amorphous InGaZnO4, Ga atom (bonded to 4 O; 2.79 Å from the defect) at interstitial H (charge -1; as H on metal; nearest metals Zn at 1.6 Å, Zn at 1.7 Å, Ga at 2.5 Å, Ga at 2.8 Å and In at 3.5 Å) by HSE06 on r2SCAN geometries (remark: such values missed their lab check; a learned potential made the glass; usually not the lowest form at this charge; includes a lasting rearrangement of the glass) → C_Q(⁷¹Ga) 26.4 MHz